Calculated properties

Q: What does DFT (PBEsol) give for NaTiSe₂ [R3̄m]?
A: The Drude ħω_p (c-axis component) is 0.948 eV, the ρ × λ (directional average) is 21.80 10⁻¹⁶ Ω m², the ab-plane ρ × λ is 15.20 10⁻¹⁶ Ω m² and the ρλ figure of merit for c-axis transport is 164.0 10⁻¹⁶ Ω m².

Task: estimate the DFT (PBEsol) result for HfB₂ [P6/mmm] (at the lattice parameters of TiB₂) (remark: doubtful).
Answer: Drude ħω_p (c-axis component) 4.556 eV

Q: What does DFT (PBEsol) give for AlB2-type ZrB₂ (at p = 10 GPa) (remark: doubtful)?
A: The Drude ħω_p (c-axis component) is 4.432 eV.